DFT results

We ran CCSD(T)//PBE0-D3(BJ) on the gas-phase reaction ReO3Me + NH3 → ReO3(NH2) + CH4 (remark: not checked against measurements) and found that its reaction enthalpy ΔHr at T = 298 K is -36.9 kJ mol⁻¹.
We ran PBE0-D3(BJ) on the gas-phase reaction Si(OH)(OtBu)3 + NH3 → Si(NH2)(OH)(OtBu)2 + tBuOH (remark: not checked against measurements) and found that its reaction enthalpy ΔHr at T = 298 K is 50.4 kJ mol⁻¹ and its entropy of reaction, ΔS_rxn (T = 298 K, P = 1 bar) is 40 J/(mol K).
We ran r2SCAN+rVV10//PBE0-D3(BJ) on the gas-phase reaction RhCp(CO)2 → Rh(CO)2 + Cp (remark: not checked against measurements) and found that its reaction enthalpy ΔrH at T = 298 K is 372.1 kJ mol⁻¹.
When the homogeneous gas reaction in which RhH(CO)4 and AlCl3 swap ligands to yield RhCl(CO)4 and AlHCl2 is calculated with PW6B95-D3(BJ)//ωB97X-D3(BJ) (remark: not checked against measurements), the enthalpy change of the reaction at 298 K is 136.1 kJ mol⁻¹.
We ran PW6B95-D3(BJ)//ωB97X-D3(BJ) on the homogeneous gas reaction in which MoF6 and SiH2Cl2 swap ligands to yield MoClF5 and SiH2ClF (remark: not checked against measurements) and found that its enthalpy change of the reaction at 298 K is -20.4 kJ mol⁻¹.
We ran ωB97M-V//PBE0-D3(BJ) on the gas-phase reaction GaMe2(NHiPr) → GaMe2(NH2) + propene (remark: not checked against measurements) and found that its reaction enthalpy ΔHr at T = 298 K is 65.0 kJ mol⁻¹, its ΔGr at 298 K and 1 bar is 11 kJ mol⁻¹, its ΔGr at 500 K and 1 bar is -27 kJ mol⁻¹ and its ΔGr at 700 K and 1 bar is -66 kJ mol⁻¹.
When the gas-phase proton-transfer reaction ZnCl2 + H2O2 → Zn(OOH)Cl + HCl is calculated with CCSD(T)//ωB97X-D3(BJ), the enthalpy change of the reaction at 298 K is 85.7 kJ mol⁻¹.
We ran RPBE//PBE0-D3(BJ) on the gas-phase reaction NiI2 → NiI + I (remark: not checked against measurements; spin-orbit coupling is treated only roughly) and found that its reaction enthalpy ΔrH at T = 298 K is 243.6 kJ mol⁻¹.
We ran ωB97M-V//ωB97X-D3(BJ) on NbCl5 + (CH3)3CNH2 → Nb((CH3)3CNH)Cl4 + HCl (protonolysis, gas phase) (remark: this method missed its lab check on transition metals' reaction enthalpies) and found that its enthalpy change of the reaction at 298 K is 3.0 kJ mol⁻¹, its ΔG_rxn (100 °C, 1 bar) is 9.4 kJ mol⁻¹, its ΔG_rxn (200 °C, 1 bar) is 11.6 kJ mol⁻¹, its ΔG_rxn (300 °C, 1 bar) is 13.7 kJ mol⁻¹ and its ΔG_rxn (400 °C, 1 bar) is 15.7 kJ mol⁻¹.
When the gas-phase reaction Ge(NEtMe)2 → Ge(NHMe)(NEtMe) + C2H4 is calculated with r2SCAN-D4//PBE0-D3(BJ) (remark: not checked against measurements), the reaction enthalpy ΔHr at T = 298 K is 73.8 kJ mol⁻¹.
We ran r2SCAN-D4//ωB97X-D3(BJ) on the gas-phase reaction SiCl(CH3)3 + Si(OSiH3)3 → Si(CH3)3 + SiCl(OSiH3)3 (second reactant: a molecular model of an E′ centre, which is a threefold Si with an unpaired electron; surface modeled: silica) (remark: not checked against measurements) and found that its enthalpy change of the reaction at 298 K is -4.1 kJ mol⁻¹.
We ran ωB97M-V//ωB97X-D3(BJ) on the gas-phase reaction Ru(C2H5)Cp(CO) + Si(NH2)4 → RuH(NHSi(NH2)3)(C2H5)Cp(CO) (second reactant: a molecular model of an amino group; surface modeled: silicon nitride) (remark: not checked against measurements; a species has a lower, rearranged form) and found that its enthalpy change of the reaction at 298 K is 67.4 kJ mol⁻¹, its ΔG_rxn (100 °C, 1 bar) is 134.0 kJ mol⁻¹, its ΔG_rxn (200 °C, 1 bar) is 152.8 kJ mol⁻¹, its ΔG_rxn (300 °C, 1 bar) is 171.5 kJ mol⁻¹ and its ΔG_rxn (400 °C, 1 bar) is 190.2 kJ mol⁻¹.